Computed values

- GeNb<sub>2</sub>O<sub>6</sub> (No. 9): DFT (r2SCAN) principal EFG component V<sub>zz</sub> at the Ge site -15.5 ×10²¹ V/m², η<sub>Q</sub>(Ge) 0.18, abs(C<sub>Q</sub>) for Ge 73.5 MHz, highest nuclear quadrupole resonance frequency of germanium 12.2 MHz
- FeCu<sub>3</sub>BiY<sub>2</sub>Sr<sub>3</sub>O<sub>12</sub> (No. 38): r2SCAN+U Fe magnetic moment 3.70 μB
- EuHBr (No. 129): r2SCAN shifted to the HSE06 gap calculated E<sub>onset</sub> − E<sub>g</sub> 0.09 eV, E<sub>onset</sub> (direct absorption, α = 10/μm) 3.18 eV, direct optical absorption coefficient α at λ = 589 nm 0.00 per μm, theoretical maximum power conversion efficiency of a 0.5 μm thick solar cell from direct absorption 10.3 %
- Ga<sub>2</sub>Ir<sub>2</sub>Co<sub>2</sub>FeTi (No. 115): DFT (r2SCAN) average atomic basin volume of titanium from Bader analysis 8.8 Å3, average atomic basin volume of iron from Bader analysis 10.2 Å3, average atomic basin volume of cobalt from Bader analysis 11.9 Å3, average atomic basin volume of iridium from Bader analysis 20.0 Å3, average atomic basin volume of gallium from Bader analysis 11.2 Å3
- Pd<sub>2</sub>CoTi (No. 123): DFT (r2SCAN) spectral reflectance R(λ) at 450 nm 62 %, spectral reflectance R(λ) at 550 nm 68 %, spectral reflectance R(λ) at 633 nm 65 %, spectral reflectance R(λ) at 650 nm 64 %
- Rb<sub>2</sub>SiS<sub>3</sub> (No. 12): r2SCAN+rVV10 average atomic basin volume of rubidium from Bader analysis 28.5 Å3, average atomic basin volume of silicon from Bader analysis 6.0 Å3, average atomic basin volume of sulfur from Bader analysis 36.9 Å3
- WMoTe3Se (P3m1): r2SCAN shifted to the HSE06 gap with spin–orbit coupling ordinary index n<sub>o</sub> at 589 nm (E ⊥ c) 4.65, n<sub>c</sub>(589 nm) 3.82
- NiMg<sub>2</sub>K<sub>3</sub>F<sub>9</sub> (No. 164): r2SCAN+U formation enthalpy -3.28 eV/atom
- AgPd<sub>12</sub>Zr<sub>3</sub> (No. 123): DFT (r2SCAN) imaginary part of the dielectric constant due to interband transitions at 3 eV 17, imaginary part of the dielectric constant due to interband transitions at 5 eV 7.9
- SnAgTm (No. 189): DFT (r2SCAN) worst-axis resistivity scaling figure of merit ρ<sub>0</sub> × λ 104 ×10⁻¹⁶ Ω m²
- Mg2SnBi (P4/mmm): r2SCAN+rVV10 6p-projected electron count per Bi site in the occupied bands 4.0, occupied Bi 6p band center relative to the Fermi level -3.27 eV
- Sc2Nb4Zn3C3 (C2/c): DFT (r2SCAN) principal EFG component V<sub>zz</sub> at the Sc site 3.63 ×10²¹ V/m², η<sub>Q</sub>(Sc) 0.17, abs(C<sub>Q</sub>) for Sc 19.3 MHz, highest nuclear quadrupole resonance frequency of scandium 4.13 MHz